First-principles data

Calculations on an iron interstitial in α-alumina (space group R-3c) (overall spin moment 2 μB when the defect charge is +2, 3 μB when it is +1, metastable arrangement when it is +2) with hybrid DFT (HSE06) (remark: a lower electronic state was found; from an extrapolated curve; such barriers missed their lab check, and real ones can be far lower) yield a classical hole-capture energy barrier from the crossing of the configuration-coordinate curves, initial charge +1 of 1.22 eV. With r2SCAN+rVV10, we obtain for the reaction Ge-Ge + CH3OH → Ge-OCH3 + H-Ge of one molecule with one Ge-Ge bond in amorphous GeSe (at one 2.6 Å bond picked as typical, with the attacked Ge bonded to 3 Se and 1 Ge, and the leaving Ge to 2 Se and 1 Ge at angles of 94° and 103° to the bond) (remark: a learned potential made the glass; the attacked bond doesn't fully break) a zero-point correction to E_TS, with the free gas and the empty glass as reference of -0.11 eV and a ZPVE contribution to the reaction energy ΔE_r (w.r.t. the gas-phase reactant and guest-free glass) of -0.04 eV. With PBEsol + Kubo-Greenwood, we obtain for site-exchange disorder in tetragonal titanium trialuminide (space group I4/mmm) (D0_22-type, order parameter η = 0.89 (η = 1 ordered, η = 0 random), moments initialized parallel, no thermal atomic motion, isotropic average) (remark: not checked against measurements; relaxed without spin) a spin-resolved residual resistivity for spin aligned with the starting magnetization of 210 μΩ·cm and a residual resistivity ρ_↓ of the spin channel antiparallel to the initial magnetic moments of 210 μΩ·cm. Calculations on the Al knock-on in cubic aluminum antimonide (space group F-43m) (9.95 eV PKA bonded to 4 Sb, 144-atom supercell, 0 K, recoil along [-1 1 0.2], 43° from the direction to a bonded neighbor, impact parameter 0.6 Å relative to the Al atom 4.3 Å ahead, single trajectory) with HSE06 on r2SCAN geometries (remark: not checked against measurements) yield a trajectory's peak potential energy above that of the defect-free crystal of 8.70 eV. With r2SCAN ΔSCF, we obtain for an O atom (neighbours Zn at 1.91 Å (which has 4 O), Zn at 1.93 Å (4 O), In at 2.11 Å (4 O); 2.7 Å from the defect) at interstitial H (charge -1; as H on metal; nearest metals Zn at 1.7 Å, In at 1.9 Å, Zn at 2.2 Å, Zn at 3.3 Å and In at 3.5 Å) in amorphous phase of In-Ga-Zn-O with 5:1:6 cation stoichiometry (remark: not checked against measurements; a learned potential made the glass; usually not the lowest form at this charge; without the cell's charged background, about 0.2 eV higher per unit of positive charge) a core-electron binding energy shift ΔCEBE of O 1s from the O mean in the defect-free film of -0.36 eV. With rev-vdW-DF2, we obtain for the band of the symmetric C-H stretch of CH3 bonded to Si (3 modes per cell) at the reacting site after the step SiMe3(NMe2) → SiMe3* + NMe2* on bare copper (100) substrate (in-plane cell area of 1.0 nm²) (remark: such values missed their lab check in r2SCAN+rVV10; the product may have lower forms) a mean harmonic wavenumber weighted by IR intensity of 2899 cm-1. Calculations on a substitutional silver impurity at the hafnium site in 1T-hafnium disulfide (space group P-3m1) with hybrid DFT (HSE06) yield a distance between Ag and its nearest neighbor S in the 0 charge state of 2.45 Å, an Ag displacement from the ideal lattice site, charge state 0 of 0.00 Å, a distance between Ag and its nearest neighbor S in the -1 charge state of 2.43 Å, an Ag displacement from the ideal lattice site, charge state -1 of 0.00 Å, a distance between Ag and its nearest neighbor S in the -2 charge state of 2.56 Å and an Ag displacement from the ideal lattice site, charge state -2 of 0.00 Å. With r2SCAN on r2SCAN+rVV10 geometries, we obtain for a P atom (in a molecule with no bond to the surface; bonded to 4 O) of intact adsorbed PO(OMe)3 on α-cristobalite SiO2(101) slab with single (Q3) silanols at a coverage of 4.9 nm⁻² (areal coverage of 0.61 per square nanometer) a Q_Bader of P (ground state) of 3.74 e, a q_Bader(P) with the core hole (hole charge included) of 3.52 e and a number of electrons gained by the adsorbate on core-hole formation from Bader analysis, which overestimates the charge transfer of 0.07. With HSE06 on r2SCAN geometries, we obtain for an O atom (neighbours Ga at 1.84 Å (which has 3 O), In at 2.17 Å (6 O), In at 2.19 Å (6 O), Zn at 2.49 Å (5 O); 2.72 Å from the defect) at an O vacancy holding one H (charge 0; as H on metal; the missing O was bonded to 1 In, 1 Ga and 2 Zn; nearest metals Zn at 1.8 Å, Ga at 1.9 Å, Zn at 2.1 Å, In at 2.6 Å and Zn at 3.3 Å) in amorphous phase of In-Ga-Zn-O with 4:2:3 cation stoichiometry (remark: not checked against measurements; a learned potential made the glass; it may ionize in a larger cell; this form is never the stable one in HSE06) a contact hyperfine parameter for O-17 of -79.4 MHz, a principal ¹⁷O hyperfine coupling constant of smallest magnitude of -71.3 MHz, a ¹⁷O hyperfine principal value (intermediate in magnitude) of -71.5 MHz and a ¹⁷O hyperfine principal value (largest in magnitude) of -95.5 MHz. Calculations on the complex formed by a lithium interstitial and a substitutional silver impurity at the zinc site in zinc oxide (Cs-symmetric defect, net charge +1) with DFT (r2SCAN) yield an average distance between the defect Li atom and 2 neighboring O atoms of 1.838 Å and a net spin magnetic moment of 1 μ_B. Calculations on an In atom (neighbours O at 2.13, 2.16, 2.20, 2.21, 2.21 and 2.25 Å; nearest metal Zn at 3.03 Å; 6.15 Å from the defect) at an O vacancy holding one H (charge 0; as H on metal; the missing O was bonded to 1 In and 2 Ga; nearest metals Ga at 1.7 Å, Ga at 2.1 Å, In at 3.0 Å, Ga at 3.2 Å and Ga at 3.3 Å) in amorphous In-Ga-Zn oxide (In:Ga:Zn = 1:4:1) with HSE06 on r2SCAN geometries (remark: a learned potential made the glass; it may ionize in a larger cell; this form is never the stable one in HSE06) yield a s-orbital spin population in the atom's PAW sphere of 0.003 electrons, a p contribution to the atom's net spin in its projector augmented-wave (PAW) sphere of 0.001 electrons and a d-projected spin population within the atomic PAW sphere of 0.000 electrons. Calculations on N_Si + H near the Si4O5N2/Si(001) interface (depth in Si = 7.3 Å, relative to interface 1) with hybrid DFT (HSE06) (remark: one site in one model; one charge is only metastable; this method missed its lab check) yield an ε(+2/+1) − E_VBM, Si of -0.35 eV. Calculations on the complex formed by a missing indium atom and a substitutional magnesium impurity at the indium site in bixbyite indium oxide (space group Ia-3) (first In site 6-coordinate by O, mean 2.18 Å, second In site 6-coordinate by O, mean 2.19 Å, spin-only moments 0 μB (charge -2) and 1 μB (charge -3), charge -2 in a higher-lying local minimum) with DD-r2SCAN (remark: one charge is never the lowest (negative U); the pair isn't bound at some charges) yield a (2-/3-) triple acceptor level above the valence band of 2.51 eV and a (2-/3-) triple acceptor level below the conduction band of 1.01 eV. With hybrid DFT (HSE06), we obtain for the complex formed by a substitutional phosphorus impurity at the carbon site and a substitutional arsenic impurity at the silicon site in 4H-silicon carbide (at the h site of C and the k site of Si, spin moment 1 μB in charge state +1 and 0 μB in charge state 0) (remark: one charge is never the lowest (negative U); the same atoms are lower as another defect; such energies were too low in their lab check) a vertical emission energy for radiative capture of an electron by the defect in charge state +1 of 0.11 eV, a Franck-Condon photoionization energy for electron release from charge 0 of 1.37 eV, a photon energy of vertical emission on hole capture at charge 0, if radiative of 1.77 eV and an E_abs for hole photoemission to the valence band from q = +1 (vertical) of 3.03 eV. Calculations on Co diffusion along the coincidence interface of Cu(111) with two sheets of graphene (matched at 12:13 surface cells, rotated by 16.1°, graphene strained by -1.5% and -1.5%) with rev-vdW-DF2 (remark: the same calculation in r2SCAN missed its lab check; an idealized interface) yield an excess energy of Co on a substitutional site over the most favorable Co configuration there of 0.00 eV, a relative energy of the substitutional Co–vacancy pair on Cu sites, referenced to the most stable Co state there of 0.83 eV and a relative stability of the Co interstitial/interstitialcy (energy above the lowest-energy Co state there) of 0.63 eV. Calculations on tetragonal ZrO2:La,W (P42/nmc, 6.25% La and 3.12% W relative to all cations) (no applied stress, one SQS realization with cell contents Zr29La2WO64) with r2SCAN+rVV10 yield a mean bond length around Zr of 2.152 Å.